Simulation summary

crystal  method  remark  result
CuAlTe₂(001) [I-42d]/NiBr₂(0001) [R-3m] stack  r²SCAN+rVV10  -  work of separation 0.123 J/m2; shortest distance across the interface 3.82 angstrom; interface dipole -0.0208 eV
Ge₂Sb₂Te₅(0001) [P-3m1]/AgLaOS(103) [P4/nmm] stack  r²SCAN+rVV10  -  work of separation 0.518 J/m2; shortest distance across the interface 2.80 angstrom; interface dipole -0.145 eV
Nb₅Te₄(110) [I4/m]/HfN(100) [Fm-3m] stack  r²SCAN+rVV10  -  work of separation 1.20 J/m2; shortest distance across the interface 2.39 angstrom; Φ(Nb₅Te₄) − Φ(HfN) 2.01 eV
Pm-3m TiRu(110) on I-43d Bi4Si3O12(110)  r²SCAN+rVV10  this method failed a lab check: work of separation  work of separation 2.60 J/m2
YScO₃(110) [Pnma]/MgTi₂O₅(110) [Cmcm] stack  r²SCAN+rVV10  -  work of separation 1.66 J/m2; shortest distance across the interface 1.93 angstrom; interface dipole -1.74 eV
La(111) [Fm-3m]/Fe₃Al₂Si₄(010) [Cmcm] stack  r²SCAN+rVV10  -  work of separation 3.11 J/m2; shortest distance across the interface 2.98 angstrom; Φ(La) − Φ(Fe₃Al₂Si₄) -0.559 eV
InP(110) [F-43m]/LiZnP(110) [F-43m] stack  r²SCAN+rVV10  -  work of separation 1.57 J/m2; shortest distance across the interface 2.38 angstrom; interface dipole 0.604 eV
Zr₃Si(100) [P4₂/n]/Hf₅Te₄(100) [I4/m] stack  r²SCAN+rVV10  -  work of separation 1.89 J/m2; shortest distance across the interface 2.63 angstrom; Φ(Zr₃Si) − Φ(Hf₅Te₄) 0.248 eV